r2SCAN+rVV10 run on Li2TcI6 [R-3, no. 148] finished: nearest neighbours (Tc–I) = 2.75 Å, nearest neighbours (Li–I) = 2.92 Å
r²SCAN run on YbCu4Cd [F-43m, no. 216] finished: nearest neighbours (Cu–Cu) = 2.51 Å, nearest neighbours (Cu–Cd) = 2.95 Å, nearest neighbours (Yb–Cu) = 2.96 Å
r2SCAN+rVV10 run on CaC2S2O6F6 [R-3] finished: nearest neighbours (C–F) = 1.33 Å, nearest neighbours (S–O) = 1.45 Å, nearest neighbours (Ca–O) = 2.32 Å
r²SCAN run on Fe2VSi [Fm-3m, no. 225] finished: nearest neighbours (Fe–Si) = 2.44 Å, nearest neighbours (Fe–V) = 2.44 Å
r²SCAN run on YTa3N6 [P2_1/m, no. 11] finished: nearest neighbours (Ta–N) = 2.00 Å, nearest neighbours (Y–N) = 2.40 Å
r²SCAN run on kyanite (Al2SiO5) [P-1, no. 2] finished: nearest neighbours (Si–O) = 1.62 Å, nearest neighbours (Al–O) = 1.82 Å
r2SCAN+U run on CrVMoO7 [P-1] finished: nearest neighbours (V–O) = 1.65 Å, nearest neighbours (Mo–O) = 1.70 Å, nearest neighbours (Cr–O) = 1.94 Å
r2SCAN+rVV10 run on Eu(NO3)(OH)2 [P21] finished: nearest neighbours (H–O) = 0.97 Å, nearest neighbours (N–O) = 1.22 Å, nearest neighbours (Eu–O) = 2.35 Å
r2SCAN+rVV10 run on PuSnBr6 [C2/m] finished: nearest neighbours (Pu–Br) = 2.76 Å, nearest neighbours (Sn–Br) = 2.90 Å
r2SCAN+U run on Ca5FeSi6O18 [P-1] finished: nearest neighbours (Si–O) = 1.59 Å, nearest neighbours (Fe–O) = 2.12 Å, nearest neighbours (Ca–O) = 2.24 Å
r2SCAN+rVV10 run on Ca3HgCl8 [R-3m, no. 166] finished: nearest neighbours (Hg–Cl) = 2.70 Å, nearest neighbours (Ca–Cl) = 2.72 Å
r²SCAN run on Gd2Si2O7 (gadolinium pyrosilicate) [P2_1/c, no. 14] finished: nearest neighbours (Si–O) = 1.60 Å, nearest neighbours (Gd–O) = 2.28 Å